With r2SCAN on r2SCAN+rVV10 geometries, we obtain for a surface Ru atom (bonded to 9 Ru, and to 2 C and Mo of the adsorbate; 0.2 Å above the adsorbate-free surface's top heavy atom; one of 2 alike) beside reacted Mo(C6H6)2 (split into C12H10Mo (on Ru) and 2 × H (on Ru)) on bare Ru(0001) (coverage 0.99 per nm²) (remark: other products may be lower) a Bader atomic charge q(Ru) in the electronic ground state of 0.04 e, a QTAIM charge of Ru in the presence of the core hole, including the hole's charge of -0.23 e and a spread of the Ru 3d5/2 initial-state shifts across like atoms (highest minus lowest) of 0.12 eV.